First-principles data

An O atom (bonded to Ru, and to Hf of the surface) of intact adsorbed RuO4 on hydroxylated monoclinic HfO2(001), with 7.6 bridging OH per nm² (coverage 0.95 per nm²) was studied in r²SCAN ΔSCF on r²SCAN+rVV10 geometries (remark: not checked against measurements), where its ΔBE_initial(O 1s) vs. O bonded to Ru in RuO$_4$(g) equals -0.19 eV.
Within DFT-LDA, Zn/Mo co-doped zinc-blende GaN (25% Zn and 8.33% Mo, as fractions of cation sites) (stress-free, one quasi-random Ga32Zn12Mo4N48 cell) (remark: not checked against measurements) is found to have an a-axis lattice constant of 4.495 angstrom.
Within DFT (PBEsol), iron (space group Im$\bar{3}$m, #229) (in tension along [110], other stresses relaxed) (remark: functionals differ widely for this metal; past the first instability in PBEsol) is found to have a tensile stress (true) at 15% extension of 30.2 GPa, a tensile stress (true) at 17.5% extension of 32.2 GPa, a tensile stress (true) at 20% extension of 33.4 GPa, a tensile stress (true) at 22.5% extension of 34.8 GPa, a tensile stress (true) at 25% extension of 36.2 GPa and a tensile stress (true) at 27.5% extension of 37.4 GPa.
A C atom (in C6H14N; bonded to 3 H and C; one of 4 alike) of the adsorbed product of the step SiH3(NiPr2) → SiH3* + NiPr2* on W(110) surface with a 1/2 ML (2×1) oxygen overlayer in threefold sites (coverage 0.88 per nm²) was studied in PBEsol ΔSCF on r²SCAN+rVV10 geometries (remark: not checked against measurements; the product may have lower forms), where its work-function-corrected C 1s BE shift (adsorbate-free surface Φ added) relative to C bonded to 3 H and C in gas-phase SiH$_3$(NiPr$_2$) equals -0.84 eV.
Within transition-state theory on HSE06-D3(BJ)//r²SCAN+rVV10, the reaction O-AlMeCl* + H2O2 → O-AlCl(OMe)* + H2O (oxidant's insertion; following O-H* + AlMe2Cl → O-AlMeCl* + CH4; the grafted Al is bonded to one O and one OH of the surface) on α-cristobalite SiO$_2$(101) surface with 4.9 single silanol groups/nm² (1.63 nm² cell) (remark: not checked against measurements; a higher saddle may lie on the way) is found to have a log10 reaction rate (s⁻¹ per free site, from the gas, 1 Torr, 100 °C) of -9.8, a log10 reaction rate (s⁻¹ per free site, from the gas, 1 Torr, 200 °C) of -7.5, a log10 reaction rate (s⁻¹ per free site, from the gas, 1 Torr, 300 °C) of -5.9, a log10 reaction rate (s⁻¹ per free site, from the gas, 1 Torr, 400 °C) of -4.8, a base-10 log of the elementary-step rate constant, in s⁻¹, from the adsorbed initial state at 100 °C of -8.8 and a base-10 log of the elementary-step rate constant, in s⁻¹, from the adsorbed initial state at 200 °C of -4.2.
Within HSE06 on r²SCAN geometries, a Zn atom (bonded to 4 O at 1.94 to 2.04 Å) in amorphous In-Ga-Zn oxide (In:Ga:Zn = 2:1:3) (defect-free, quenched sample 5) (remark: such values missed their lab check; a learned potential made the glass) is found to have a ⁶⁷Zn NMR quadrupolar coupling parameter C_Q of 20.0 MHz.
Within ωB97X-D3(BJ), gaseous SiF2(CH3)(N(CH3)2) is found to have a dipole moment μ of 2.66 D.
The etch reaction SrF2(s) + 2 HI(g) → SrI2(g) + 2 HF(g) of bulk SrF2 (space group Fm-3m) was studied in RPBE//r²SCAN+rVV10 (remark: only r2SCAN+rVV10 has a lab check's verdict), where its overall ΔE per removed atom equals 2.69 eV.
Within HSE06 on r²SCAN geometries, ZnO (P63mc) with Bi on 2.78% of the Zn sites (1.2×10²¹ cm⁻³) (periodic array of neutral dopants, at the undoped r2SCAN lattice, no spin-orbit coupling) (remark: not checked against measurements) is found to have a Fermi energy measured from the bottom of the conduction band of 0.924 eV.
Within LC-ωPBE-D3(BJ)/SMD//B3LYP-D4, the aqueous-phase attack of the HF$_2$⁻ ion that cleaves the Si–N bond of Si(NH$_2$)$_2$(OH)-NHSiH$_3$ (a cluster representing silicon nitride) (6 further explicit waters, etchant at 1 mol/L, associative path) (remark: this method missed its lab check) is found to have a Gibbs free energy of the product complex relative to the separated reactants at 25 °C of -62.7 kJ/mol.
atomic Cl on Cl-precovered (7.8 nm⁻²) Al/Ir-terminated IrAl(110) (1.02 nm² cell) was studied in rev-vdW-DF2 (remark: the layer rearranges into a higher form than its reference, and a lower one may exist), where its net QTAIM charge on the adsorbate equals -0.77 e, its ΔWF on adsorption equals 0.57 eV and its highest harmonic vibrational frequency of the adsorbate equals 305 1/cm.
a free-standing (210) film of 12 cation layers cut from antipolar orthorhombic (Pbca) ZrO2 (indexed on a 10.1 × 5.3 × 5.1 Å cell, bare) was studied in r²SCAN+rVV10 (remark: not checked against measurements; the k-mesh can miss a band edge), where its electron affinity (EA) based on the bulk conduction band edge, averaged over the top and bottom surfaces equals 1.90 eV.
The reaction O-H* + AlMe3 → O-AlMe2* + CH4 (first ligand exchange) on 4H-SiC(0001), with one OH on each top Si atom (0.98 nm² cell) was studied in transition-state theory on HSE06-D3(BJ)//r²SCAN+rVV10 with a CCSD(T) cluster correction (remark: r2SCAN+rVV10 missed its lab check on barriers; a lower path may exist; on the hexagonally stacked one of this polytype's two terraces), where its base-10 log of the elementary-step rate constant, in s⁻¹, from the adsorbed initial state at 300 °C equals 7.4 and its base-10 log of the elementary-step rate constant, in s⁻¹, from the adsorbed initial state at 400 °C equals 8.1.
Within r²SCAN+rVV10, Pd5 cluster adsorbed on clean TiC(100) (lowest form found, unreacted with the surface) (remark: this method missed its lab check; this method wrongly makes the bulk metal magnetic) is found to have an E/atom above the bulk metal of 0.50 eV.
a shorted capacitor of polar (Pca21) Hf0.5Zr0.5O2 (001) between Si-ended CoSi2(001) electrodes (8 cation planes thick, ordered alloy, fluorite-type CoSi2 strained to fit the film, abrupt single-domain model, polarization counted from cubic fluorite, with 1 O added for each outermost cation at its top interface, polarized away from the top interface) was studied in PBEsol with a finer k-mesh on r²SCAN+rVV10 geometries (remark: the same calculation in HSE06 missed its lab check; the electrode is strained by up to 5.1%), where its electron barrier Φ$_e$ at the interface with negative bound polarization charge equals 1.24 eV, its electron SBH at the interface on the head side of the polarization vector equals 1.28 eV, its hole injection barrier at the electrode from which the polarization points away equals 2.78 eV and its φ$_{Bp}$ at the interface where P points from the film into the electrode equals 2.73 eV.
Within RPBE on rescaled r²SCAN geometries, interstitial Ar diffusion in ruthenium(IV) oxide (space group P4$_2$/mnm, #136) (remark: not checked against measurements; run without spin, though r2SCAN would give the crystal moments; the small cell strains the interstitial, raising its energy; reaching this path from the most stable site may cost more) is found to have a migration energy for three-dimensional diffusion excluding zero-point energy of 1.61 eV and a 3D diffusion barrier with r2SCAN zero-point correction of 1.60 eV.
A Ta vacancy complexed with a vanadium-on-Ta substitution in theta-tantalum mononitride (space group P$\bar{6}$m2, #187) (in the lowest form on its migration path) was studied in DFT (r2SCAN) (remark: not checked against measurements), where its algebraically smallest eigenvalue of P$_{ij}$, the elastic dipole tensor (positive if the crystal expands) equals -31.7 eV, its intermediate eigenvalue of the elastic dipole tensor (positive for lattice expansion) equals -10.2 eV and its maximum eigenvalue of the elastic dipole tensor P$_{ij}$ (positive = expansive) equals -7.0 eV.
SiH2(NHtBu)2 adsorbed on bare Si0.5Ge0.5(100), with buckled dimers (p(2×2)) (coverage 0.41 per nm², intact) was studied in r²SCAN+rVV10 (remark: one random arrangement of the alloy; at best metastable, as a reacted form is lower in r2SCAN+rVV10), where its net atoms-in-molecules (Bader) charge on the adsorbate equals -0.07 e and its change in vacuum level on adsorption equals -0.82 eV.
Pt$_\text{Mo}$ in 2H-molybdenum ditelluride (space group P6$_3$/mmc, #194) was studied in hybrid DFT (HSE06), where its shortest Pt–Te bond length, q = +1 equals 2.65 angstrom, its Pt dopant offset from the lattice site at q = +1 equals 0.34 angstrom, its shortest Pt–Te bond length, q = 0 equals 2.65 angstrom, its Pt dopant offset from the lattice site at q = 0 equals 0.31 angstrom, its shortest Pt–Te bond length, q = -1 equals 2.66 angstrom and its Pt dopant offset from the lattice site at q = -1 equals 0.12 angstrom.
Within r²SCAN ΔSCF on r²SCAN+rVV10 geometries, a C atom (bonded to 2 H and 2 C; one of 2 alike) of intact adsorbed BuOH on bare Cu(111) surface (coverage 1.14 per nm²) (remark: not checked against measurements) is found to have an initial-state part of the C 1s shift (relative to C bonded to 2 H and 2 C in gaseous BuOH, a mean over 2 such atoms, after adding the adsorbate-free surface's work function) of 1.10 eV.
the gas-phase proton-transfer reaction SiHCl$_3$ + PH$_3$ → PH$_2$SiHCl$_2$ + HCl was studied in transition-state theory with Eckart tunneling on ωB97M-V//ωB97X-D3(BJ) (remark: this method missed its lab check on rates), where its base-10 logarithm of the limiting high-pressure rate constant k$_∞$ in cm³ molecule⁻¹ s⁻¹ at 100 °C equals -37.2, its base-10 logarithm of the limiting high-pressure rate constant k$_∞$ in cm³ molecule⁻¹ s⁻¹ at 200 °C equals -32.1, its base-10 logarithm of the limiting high-pressure rate constant k$_∞$ in cm³ molecule⁻¹ s⁻¹ at 300 °C equals -28.8 and its base-10 logarithm of the limiting high-pressure rate constant k$_∞$ in cm³ molecule⁻¹ s⁻¹ at 400 °C equals -26.3.
Within hybrid DFT (HSE06), Sc on Al's site next to interstitial H in wurtzite AlN (space group P63mc) (net spin 1 μB at charge 0 and 0 μB at charge -1) (remark: one charge is never the lowest (negative U); such values missed their lab check) is found to have a structural relaxation energy of the q = 0 state from the atomic positions of the q = -1 state of 1.03 eV, a Huang–Rhys S of the final charge state 0 after a vertical transition at the geometry of charge state -1 of 16, an accepting-mode phonon energy ħΩ for charge state 0, along the 0/-1 configuration coordinate of 60 meV, a structural relaxation energy of the q = -1 state from the atomic positions of the q = 0 state of 1.31 eV, a Huang–Rhys S of the final charge state -1 after a vertical transition at the geometry of charge state 0 of 18 and an accepting-mode phonon energy ħΩ for charge state -1, along the 0/-1 configuration coordinate of 69 meV.
gaseous MoBr(CO) (name: bromo(carbonyl)molybdenum) was studied in binary-encounter-Bethe (BEB) theory on G0W0 levels//ωB97X-D3(BJ) (remark: not checked against measurements), where its ⟨σ$_{ion}$ v⟩ for Maxwellian electrons at kT_e = 2 eV equals 7.9e-16 m³/s, its ⟨σ$_{ion}$ v⟩ for Maxwellian electrons at kT_e = 3 eV equals 5.2e-15 m³/s, its ⟨σ$_{ion}$ v⟩ for Maxwellian electrons at kT_e = 5 eV equals 2.7e-14 m³/s and its ⟨σ$_{ion}$ v⟩ for Maxwellian electrons at kT_e = 10 eV equals 1.2e-13 m³/s.
Within r²SCAN+rVV10, hexagonal wurtzite BeO (stress-free, uniform polarization reversal through the layered hexagonal structure) (remark: not checked against measurements; the saddle didn't fully converge; the band's highest image may be no saddle) is found to have a ferroelectric switching barrier of 302.8 meV per formula unit.
Within DFT (r2SCAN), non-crystalline In–Ga–Zn oxide with [In]:[Ga]:[Zn] = 1:3:2 (defect-free) (remark: such values missed their lab check; a learned potential made the glass) is found to have a mean ¹⁷O QCC magnitude (C_Q, average of 8 quenched configurations) of 4.19 MHz, an average magnitude of the ¹⁷O quadrupole coupling constant C_Q, lowest of 8 melt-quenched structures of 3.90 MHz, a highest per-sample mean magnitude of the ¹⁷O nuclear quadrupole coupling constant C_Q across 8 quenched samples of 4.43 MHz, a 1σ scatter of the mean quadrupole coupling constant magnitude C_Q of ¹⁷O over 8 quenched samples of 0.16 MHz, an average absolute ⁶⁷Zn quadrupole coupling constant C_Q over 8 quenched models of 21.7 MHz and a mean size of the quadrupole coupling C_Q of ⁶⁷Zn, lowest of 8 quenched samples of 20.0 MHz.
Within hybrid DFT (HSE06), substitutional silicon (Si_Al) near the interface in an amorphous Al$_2$O$_3$-on-SiO$_2$ stack, both layers amorphous (0.1 Å into the amorphous Al2O3 from interface 2, at a site bonded to 4 O) (remark: one site in one model; a metastable level; includes a wider rearrangement of the stack; not converged with the cell's size; this method missed its lab check; includes rebonding) is found to have a Franck–Condon (vertical) transition level from charge 0 to -1, above E$_v$ of a-Al$_2$O$_3$ of 5.91 eV, a Franck-Condon shift in the final state of the 0 → -1 charge transition of 2.61 eV, a Franck–Condon (vertical) transition level from charge -1 to 0, above E$_v$ of a-Al$_2$O$_3$ of 0.76 eV, a Franck-Condon shift in the final state of the -1 → 0 charge transition of 2.55 eV and a ΔQ = (Σ m$_i$ ΔR_i²)^½ between charge states 0 and -1 of 16.2 amu^½ Å.
an As dangling bond (backed by one As, one Ga and one In) near the interface of Al2O3 on As-terminated In0.5Ga0.5As(001) (1.4 Å into the In0.5Ga0.5As from interface 2, the lower As-terminated (001) face of In0.5Ga0.5As against Al2O3, total charge 0, reaction: among the atoms of As-Cl + H2O, a step that breaks As-Cl, Al-O, Al-O and O-H and forms As-O, O-H, O-Al, Al-Cl and Al-O) was studied in r²SCAN+rVV10 (remark: one path at one site in one model; a more direct path may be much lower; an end point may not be fully relaxed; more than one step, with one saddle converged; not checked against measurements), where its relative energy of the transition structure (zero: neutral passivated defect alone + gaseous H$_2$O) equals 0.89 eV.
An In atom (neighbours O at 2.09, 2.15, 2.19, 2.19 and 2.30 Å; H at 1.83 Å; nearest metal Ga at 3.00 Å; 1.83 Å from the defect) at an O vacancy holding two H (charge 0; as two H on metals; the missing O was bonded to 1 In, 1 Ga and 2 Zn; nearest metals Zn at 1.9 Å, Zn at 2.0 Å, In at 2.2 Å, Ga at 2.3 Å and Ga at 3.6 Å) in amorphous In-Ga-Zn oxide (In:Ga:Zn = 1:4:1) was studied in LAK on r²SCAN geometries (remark: such values missed their lab check, which had only other elements; a learned potential made the glass; includes a lasting rearrangement of the glass), where its ¹¹⁵In quadrupolar coupling constant C_Q equals -131 MHz and its asymmetry parameter η of the electric field gradient tensor equals 0.53.
Within harmonic transition-state theory on optB88-vdW//rev-vdW-DF2, the surface reaction H$_2$O_ads → OH_ads + H_ads on Mo(110) with 6.2 × 10¹⁴ cm⁻² of preadsorbed I (1.12 nm² cell) (remark: the same calculation in rev-vdW-DF2 missed its lab check on clean surfaces' barriers; any barrier to entering the layer is left out) is found to have a log10 of the reactive uptake coefficient at 300 °C, excluding site blocking by the layer of -3.2.
Al$_\text{Mo}$ in trimolybdenum silicide (space group Pm$\bar{3}$n, #223) (rich limits set by the pure elements or spontaneous vacancies, ignoring other compounds) was studied in RPBE on r²SCAN geometries (remark: not checked against measurements), where its defect formation energy of dissolved Al, Mo-rich chemical potentials, bulk Al reference equals 0.90 eV and its defect formation energy of dissolved Al, Si-rich chemical potentials, bulk Al reference equals 0.49 eV.
Within PBEsol on r²SCAN geometries, Rh$_\text{i}$ in hafnium diboride (space group P6/mmm, #191) (remark: not checked against measurements; may not be converged with the cell's size; it pushes an atom of B off its site) is found to have a heat of solution of Rh from bulk rhodium of 8.38 eV.
Within DFT (r2SCAN), diffusion of the pair of substitutional Si and a vacancy on Al sites along the Σ3 (112)[1-10] symmetric tilt grain boundary in L12 Al3Sc (remark: not checked against measurements) is found to have a diffusion barrier along [1$\bar{1}$0] of 1.37 eV, a diffusion barrier along [11$\bar{1}$] of 1.57 eV, a lowest activation energy for migration along the boundary minus that in the bulk of 0.20 eV and a migration barrier in the easiest direction minus the bulk's, plus the segregation energy of -0.74 eV.